r2SCAN+rVV10 run on bare RuAl(110), surface Ru atom (bonded to 6 Al and 4 Ru, and to Cl of the adsorbate; level with the adsorbate-free surface's top heavy atom; one of 3 alike) beside reacted SnCl4 (split into Cl2Sn (on Ru) and 2 × Cl (on Al and Ru)), coverage 1.00 per nm² (remark: other products may be lower) finished: shortest Ru–Al bond = 2.52 angstrom, length of the longest ruthenium–aluminum bond = 2.66 angstrom, length of the shortest ruthenium–ruthenium bond = 2.96 angstrom, longest Ru–Ru bond = 3.03 angstrom, d(Ru–Cl_ads) = 2.46 angstrom